{"formula": "CoIrPt4Al8", "sg": "C2/m", "case": "-1.6% biaxial strain in the (010) plane", "xc": "optPBE-vdW", "density of states within about 0.4 eV of the Fermi level [states/eV per atom]": 0.195}
{"formula": "triclinic CuAs2O6", "sg": "P-1, no. 2", "xc": "WC", "remark": "doubtful", "mean electron mass [m_e]": 4.64}
{"formula": "hexagonal Na6SnS4", "sg": "P6_3mc, no. 186", "xc": "PBEsol", "theoretical smallest direct gap [eV]": 1.307}
{"formula": "monoclinic C2H9N4O4P", "sg": "Cc, no. 9", "case": "under 3 GPa", "xc": "HSE06+D3", "theoretical smallest direct gap [eV]": 6.494}
{"formula": "monoclinic TlNbOBr4", "sg": "C2, no. 5", "case": "(010) plane strained biaxially by +1.6%, remaining dimensions unchanged", "xc": "rev-vdW-DF2", "remark": "doubtful: the k-points may have missed a band edge, or a crossing of bands", "mean electron mass [m_e]": 0.84}
{"formula": "monoclinic In2Al3P4Sb", "sg": "Cm, no. 8", "xc": "PET-MAD-S 1.6 (machine-learned potential)", "elastic Debye temperature [K]": 350.3}
{"formula": "BaNiGe2", "sg": "Cmcm", "xc": "PBEsol", "lowest optical phonon at the zone centre (negative if imaginary) [cm⁻¹]": 74.56}
{"formula": "orthorhombic CePtNi3Pd", "sg": "Imma, no. 74", "xc": "SevenNet-0 (machine-learned potential)", "energy of formation [eV/atom]": -0.47}
{"formula": "tetragonal RbMnTe2", "sg": "I-4m2, no. 119", "xc": "PET-OMat-S (machine-learned potential)", "energy of formation [eV/atom]": -0.49}
{"formula": "Mn2FeSi", "sg": "I4/mmm", "xc": "MGGAC", "density of states within about 0.2 eV of the Fermi level [states/eV per atom]": 0.914, "spin polarisation near the Fermi level [%]": -5.91, "largest spin moment on one atom [μB]": 2.301}
{"formula": "trigonal ScBi3Sb2Te9", "sg": "P3m1, no. 156", "xc": "LDA", "theoretical band gap [eV]": 0.36}
{"formula": "orthorhombic CaTiN2", "sg": "Pmmn, no. 59", "xc": "r²SCAN", "elastic Debye temperature [K]": 568.4}
{"formula": "orthorhombic Co3Pt5", "sg": "Cmmm, no. 65", "case": "opposite spins on successive (100) layers", "xc": "SOGGA11", "net moment [μB/atom]": 0.00}
{"formula": "MgCrMn2B4", "sg": "Pmmm", "xc": "PBEsol+DMFT", "largest lasting moment of a d shell in the paramagnet [μB]": 0.430, "largest instantaneous moment of a d shell [μB]": 1.926, "mass enhancement of the quasiparticles": 1.449}
{"formula": "rhombohedral Ag2TeBr6", "sg": "R-3, no. 148", "xc": "HSE06+D3(BJ)", "mean electron mass [m_e]": 1.76}
{"formula": "Hf2PdNiSi4", "sg": "Pm", "xc": "HSE06", "density of states within about 0.2 eV of the Fermi level [states/eV per atom]": 0.366}
{"formula": "carbon dioxide-I", "case": "uniaxial strain ∥ [110]: +3%", "xc": "PET-OMat-S+D3(BJ) (machine-learned potential)", "energy relative to the unstrained cell [meV/atom]": 0.306, "uniaxial stress, positive in tension [GPa]": 0.221}
{"formula": "triclinic C6H5BrN2", "sg": "P-1, no. 2", "case": "under 1 GPa", "xc": "HISS+SOC", "remark": "doubtful", "mean electron mass [m_e]": 5.18}
{"formula": "rhombohedral ScNiCr2O6", "sg": "R3, no. 146", "case": "uniaxial strain ∥ [11-20]: -3.6%", "xc": "HSE06", "largest spin moment on one atom [μB]": 2.815}
{"formula": "Sc3YN2", "sg": "P63/mmc", "case": "-1.2% biaxial strain in the (0001) plane", "xc": "r²SCAN", "volume [Å³/atom]": 16.6}
{"formula": "Mn2Au4Pd3", "sg": "C2/m", "xc": "HISS", "remark": "not the ground state", "theoretical band gap [eV]": 0.00}
{"formula": "rhombohedral Nb2CoCuAl4", "sg": "R-3m, no. 166", "xc": "OFR2", "density of states within about 0.2 eV of the Fermi level [states/eV per atom]": 0.707}
{"formula": "tetragonal Pd2AuSn", "sg": "P4/mmm, no. 123", "xc": "r²SCAN", "lowest optical phonon at the zone centre (negative if imaginary) [cm⁻¹]": 81.28}
{"formula": "Ga2SeS", "sg": "P21/m", "xc": "HSE06+D3(BJ)", "theoretical band gap [eV]": 2.16}